crystal	symmetry	system	functional	result
KO	Cmce	+0.75% uniaxial strain along [100]	PET-MAD-S 1.6+D3(BJ) (machine-learned potential)	energy relative to the unstrained cell 0.184 meV/atom; uniaxial stress, positive in tension 0.429 GPa
MoIr	Pnma	-1% uniaxial strain along [001]	r2SCAN meta-GGA	longest distance from Ir to its first shell of neighbours 2.811 Å; mean transverse strain 0.278 %
AlCuAu2Te4	No. 42	-	MS-B86bl	density of states within about 0.4 eV of the Fermi level 0.490 states/eV per atom
In4NSb3	No. 160	-	HSE06 hybrid DFT	calculated band gap 0.00 eV